[r2SCAN+rVV10] rhombohedral calcium thorium phosphide CaThP2 (space group R-3m): closest Th–P contact distance = 2.90 Å, closest Ca–P contact distance = 2.98 Å
[r2SCAN+rVV10] monoclinic Ge2P2S6 (space group Pc): closest P–S contact distance = 2.01 Å, closest Ge–S contact distance = 2.44 Å
[r2SCAN+rVV10] Rb3Nd2TbS6 (space group C2/m): closest Tb–S contact distance = 2.79 Å, closest Nd–S contact distance = 2.86 Å, closest Rb–S contact distance = 3.30 Å
[r2SCAN+rVV10] rhombohedral barium gadolinium titanium sulfide Ba3GdTiS6 (space group R-3c): closest Ti–S contact distance = 2.52 Å, closest Gd–S contact distance = 2.76 Å, closest Ba–S contact distance = 3.15 Å
[r2SCAN] tetragonal SrCaSi2P4 (space group I-4): closest Si–P contact distance = 2.24 Å, closest Ca–P contact distance = 2.94 Å, closest Sr–P contact distance = 3.02 Å
[r2SCAN] orthorhombic Sc-Mg-Ru compound Sc6MgRu5 (space group Immm): closest Sc–Ru contact distance = 2.73 Å, closest Sc–Mg contact distance = 2.90 Å
[r2SCAN+rVV10] monoclinic Ba8PN2 (space group C2/m): closest Ba–N contact distance = 2.44 Å, closest Ba–P contact distance = 3.13 Å
[r2SCAN+rVV10] C7H5BrN2S (space group P-1): closest C–H contact distance = 1.08 Å, closest C–N contact distance = 1.32 Å, shortest C–C distance = 1.36 Å, closest C–S contact distance = 1.70 Å, closest C–Br contact distance = 1.88 Å
[r2SCAN] YAg3 (space group I4/mmm): shortest Ag–Ag distance = 3.02 Å, closest Y–Ag contact distance = 3.02 Å
[r2SCAN] orthorhombic strontium lanthanum germanide SrLaGe (space group Pnma): closest La–Ge contact distance = 3.15 Å, closest Sr–Ge contact distance = 3.39 Å
[r2SCAN] tetragonal Er-Pd-Pb compound Er2Pd2Pb (space group P4/mbm): shortest Pd–Pd distance = 2.77 Å, closest Er–Pd contact distance = 2.86 Å, closest Pd–Pb contact distance = 3.08 Å
[r2SCAN] orthorhombic La-Al compound La2Al (space group Pnma): closest La–Al contact distance = 3.19 Å
[r2SCAN+rVV10] triclinic C12H8Cl2N2O4S (space group P-1): closest H–N contact distance = 1.02 Å, closest C–H contact distance = 1.08 Å, closest O–N contact distance = 1.22 Å, shortest C–C distance = 1.38 Å, closest O–S contact distance = 1.43 Å, closest C–Cl contact distance = 1.73 Å
[r2SCAN] orthorhombic Sc-Ga-Al compound ScGaAl6 (space group Cmmm): shortest Al–Al distance = 2.57 Å, closest Ga–Al contact distance = 2.69 Å, closest Sc–Al contact distance = 2.81 Å
[r2SCAN+rVV10] K2BaMgSb2 (space group Pmc21): closest Mg–Sb contact distance = 2.96 Å, closest K–Sb contact distance = 3.38 Å, closest Ba–Sb contact distance = 3.45 Å
[r2SCAN+rVV10] rhombohedral cesium calcium chloride Cs4CaCl6 (space group R-3c): closest Ca–Cl contact distance = 2.75 Å, closest Cs–Cl contact distance = 3.38 Å